{"formula": "L12 Fe3Pt", "case": "(111) surface plane, slab thickness = 4.3 Å", "xc": "PBE", "surface energy γ [J m⁻²]": 1.90}
{"formula": "beta-tungsten diphosphide", "case": "(010) surface plane, slab thickness = 16.8 Å", "xc": "MACE-MPA-0 (machine-learned potential)", "surface energy γ [J m⁻²]": 1.20}
{"formula": "La2Co2O3Se2", "sg": "I4/mmm", "case": "(100) surface plane, slab thickness = 4.0 Å", "xc": "r2SCAN", "remark": "not the ground state; doubtful: it includes the strain energy of another functional's geometry", "surface energy γ [J m⁻²]": 0.77}
{"formula": "ScTaB2", "sg": "Pmn2_1", "case": "(100) surface plane, slab thickness = 9.4 Å", "xc": "PBEsol", "surface energy γ [J m⁻²]": 2.90}
{"formula": "SnO2 (tin dioxide)", "sg": "P3_221", "case": "(0001) surface plane, slab thickness = 14.6 Å", "xc": "PBE", "remark": "doubtful: it includes the strain energy of another functional's geometry", "surface energy γ [J m⁻²]": 0.75}
{"formula": "HfO2", "sg": "Pca21", "case": "(100) surface, 10.4 Å film", "xc": "PBE", "remark": "doubtful: it includes the strain energy of another functional's geometry", "surface energy γ [J m⁻²]": 1.26}
{"formula": "stishovite (silica)", "case": "(110) surface plane, slab thickness = 6.0 Å", "lab value": "SiO2 (phase not stated): mean surface energy = 0.287 J/m²", "xc": "PBE", "surface energy γ [J m⁻²]": 0.76}
{"formula": "Pb2O3 (lead sesquioxide)", "sg": "P2_1/c", "case": "(010) surface plane, slab thickness = 11.5 Å", "xc": "PBE", "surface energy γ [J m⁻²]": 0.52}
{"formula": "GeAs (germanium arsenide)", "sg": "I4mm", "case": "(100) surface plane, slab thickness = 5.6 Å", "xc": "PET-MAD-S 1.6 (machine-learned potential)", "surface energy γ [J m⁻²]": 0.63}
{"formula": "BPS4 (boron thiophosphate)", "sg": "I-4", "case": "(100) surface plane, slab thickness = 5.3 Å", "xc": "LDA", "remark": "doubtful: it includes the strain energy of another functional's geometry", "surface energy γ [J m⁻²]": 0.59}
{"formula": "ZrTi2N3", "sg": "I4/mmm", "case": "(110) surface plane, slab thickness = 6.5 Å", "xc": "PET-MAD-S 1.6 (machine-learned potential)", "surface energy γ [J m⁻²]": 1.32}
{"formula": "TaNbN", "sg": "P3m1", "case": "(11-20) surface plane, slab thickness = 7.7 Å", "xc": "AM05", "remark": "doubtful: it includes the strain energy of another functional's geometry", "surface energy γ [J m⁻²]": 3.09}
{"formula": "Mn2NiZn", "sg": "P4/mmm", "case": "(110) surface plane, slab thickness = 6.1 Å", "xc": "PBE", "remark": "doubtful: it includes the strain energy of another functional's geometry", "surface energy γ [J m⁻²]": 1.89}
{"formula": "GeSc2SeTe3", "sg": "Imm2", "case": "(010) surface plane, slab thickness = 5.9 Å", "xc": "PET-OMat-S (machine-learned potential)", "surface energy γ [J m⁻²]": 0.15}
{"formula": "LiAgF2", "sg": "Pmn2_1", "case": "(100) surface plane, slab thickness = 4.7 Å", "xc": "rSCAN", "remark": "doubtful: it includes the strain energy of another functional's geometry", "surface energy γ [J m⁻²]": 0.44}
{"formula": "AgAl", "sg": "P-6m2", "case": "(11-20) surface plane, slab thickness = 8.8 Å", "xc": "PET-OMat-S (machine-learned potential)", "surface energy γ [J m⁻²]": 0.84}